Computed values

Crystal & Symmetry & Functional & Result \\
\hline
CH5N5O & Fdd2 & r2SCAN+rVV10 shifted to the HSE06 gap & refractive index at long wavelengths 1.66; electronic permittivity 2.76; refractive index at 589 nm 1.68; birefringence at long wavelengths 0.202; birefringence at 589 nm 0.211; Abbe number 39 \\
Eu2RhPdGa4 & Amm2 & r²SCAN & energy of formation -0.71 eV per atom \\
rhombohedral B$_2$CaPt$_7$Sr$_2$ & R$\bar{3}$m, No. 166 & r²SCAN & electrons per atom (filled shells, Pt 5d) 9.1; band centre from the Fermi level (filled shells, Pt 5d) -3.59 eV; electrons per atom (filled shells, B 2p) 2.6; band centre from the Fermi level (filled shells, B 2p) -5.37 eV \\
monoclinic BaLaSb$_2$Se$_6$ & P2$_1$/c, No. 14 & r2SCAN+rVV10 & volume 28.4 Å³ per atom \\
tetragonal Ga$_2$MnTi & P4/mmm, No. 123 & r²SCAN & unscreened plasma energy of free electrons 4.33 eV; lowest plasmon 16.00 eV; sunlight absorbed by an opaque piece 46 %; daylight through a 10 nm film 26 %; width of hyperbolic range 0.00 eV; mean interband ε2 from 800 to 2500 nm 28 \\
hexagonal Nb$_2$Se$_3$Te & P$\bar{6}$m2, No. 187 & HSE06 & sizes of the largest moments within atomic spheres (Nb) 0.62 μB \\
tetragonal In$_2$Mg$_2$Sr & I4/mmm, No. 139 & r²SCAN & energy of formation -0.38 eV per atom \\
orthorhombic Ga$_3$La$_3$Si & Imm2, No. 44 & r²SCAN & mean Bader charge (La) 1.29 e; mean Bader charge (Ga) -0.94 e; mean Bader charge (Si) -1.05 e \\